Computed values

We ran r²SCAN on trigonal SiO2 (silica) [P3_121, No. 152] (α-quartz structure, in shear on (0001) along [-12-10], other stresses relaxed) (remark: the indices depend on the axes' setting, which may be turned 180° about c from the usual one) and found that its Si-O bond length (most elongated bond of this type) under a shear strain of 0% is 1.613 Å, its Si-O bond length (most elongated bond of this type) under a shear strain of 1.4% is 1.614 Å, its Si-O bond length (most elongated bond of this type) under a shear strain of 3.5% is 1.617 Å, its Si-O bond length (most elongated bond of this type) under a shear strain of 7% is 1.622 Å and its Si-O bond length (most elongated bond of this type) under a shear strain of 10.5% is 1.627 Å.